Computed values

* Ga₂TeSe, two-dimensional structure: revPBE+D3(BJ) (remark: doubtful: it includes the strain energy of another functional's geometry) enthalpy of mixing from the two-dimensional end members GaSe and GaTe of the same structure type 8.026 meV per atom